DFT results

Compound  Space group  System  Theory  Result
Ti2CdSi  Pmmm  -  PBEsol  lattice constant a 2.859 Å; lattice constant b 3.817 Å; lattice constant c 5.854 Å; density 6.141 g/cm³; mean distance to the nearest neighbour 2.719 Å
lanthanum yttrium aluminum oxide (LaYAl2O6)  I-42m  ε_[100] = +1.6%, uniaxial  PBEsol  electron effective mass 0.64 electron masses
zirconium niobium nitride (Zr2NbN3)  P-3m1  +2% (0001) biaxial strain  PBEsol  computed band gap 0.00 eV
CuGaCl4  C2/m  -  PBE+D3(BJ)  computed smallest direct gap 0.802 eV